Computed values

[r²SCAN] Ti4NbCN4 [I4/mmm], (001) surface, 10.6 Å film: N(E) within ~0.2 eV of E_F = 0.423 states/eV per atom
[GGA-PBEsol] Ca3Ga2Ge2 [Immm]: N(E) within ~0.2 eV of E_F = 0.262 states/eV per atom
[r²SCAN] (110) CrRu5Al4 surface [P4/mmm, no. 123], 8.4 Å thick film: N(E) within ~0.2 eV of E_F = 0.801 states/eV per atom, degree of spin polarisation around E_F = 18.69 %, highest spin moment of any atom = 2.765 μ_B
[GGA-PBEsol] Ag6Al [R-3, no. 148]: N(E) within ~0.2 eV of E_F = 0.307 states/eV per atom
[HSE] (10-10) BaCu4As2 surface [R-3m, no. 166], 3.6 Å thick film: N(E) within ~0.2 eV of E_F = 0.244 states/eV per atom
[DFT-LDA] HfCoAl2, (001) slab, slab thickness of about 13 Å, surface indexed in the ordered cell: N(E) within ~0.2 eV of E_F = 0.479 states/eV per atom
[GGA-PBEsol] Ag2Te2Se [C2/m]: N(E) within ~0.2 eV of E_F = 0.531 states/eV per atom
[vdW-DF-C09] V3CrSe8 [R-3m, no. 166], atomically thin sheet, number of layers: 2: N(E) within ~0.2 eV of E_F = 0.689 states/eV per atom, degree of spin polarisation around E_F = 55.84 %, highest spin moment of any atom = 2.635 μ_B
[HSE12s] (110) Y5RuIr4 surface [P4/mmm, no. 123], 4.8 Å thick film (remark: doubtful): N(E) within ~0.2 eV of E_F = 0.368 states/eV per atom
[MVS] (110) ordered W0.4Mo0.6 surface [I4/mmm, no. 139], 8.9 Å thick film: N(E) within ~0.2 eV of E_F = 0.712 states/eV per atom
[HSE] (110) MgYPt2 surface [Fm-3m, no. 225], 7.0 Å thick film (remark: doubtful): N(E) within ~0.2 eV of E_F = 0.210 states/eV per atom
[GGA-PBEsol] (100) ScNi2Ge2 surface [I4/mmm, no. 139], 5.8 Å thick film: N(E) within ~0.2 eV of E_F = 0.726 states/eV per atom
[r2SCAN+D3(BJ)] alpha-Po: N(E) within ~0.2 eV of E_F = 0.557 states/eV per atom, mean Fermi speed = 16.96 10⁵ m/s
[HSE] (100) TaCo4Al3 surface [I4/mmm, no. 139], 8.2 Å thick film: N(E) within ~0.2 eV of E_F = 0.244 states/eV per atom, degree of spin polarisation around E_F = 5.52 %, highest spin moment of any atom = 1.554 μ_B
[HSE] KRh2P2 [I4/mmm], (101) surface, 7.4 Å film: N(E) within ~0.2 eV of E_F = 0.539 states/eV per atom
[DFT-LDA] (001) RuRh4 surface [I4/m, no. 87], 5.7 Å thick film: N(E) within ~0.2 eV of E_F = 1.481 states/eV per atom